Computed values

Task: estimate the r2SCAN result for monoclinic Cu$_{2}$Ge$_{2}$As$_{3}$P [C2].
Answer: mean Bader basin volume (Cu) 15.1 Å³, mean Bader basin volume (Ge) 18.7 Å³, mean Bader basin volume (As) 24.7 Å³ and mean Bader basin volume (P) 22.7 Å³